The (110) surface of Sr2InPO6 (space group Fm-3m) (10.9 Å film) was studied in PBEsol, where its γ_surf equals 1.64 J/m2.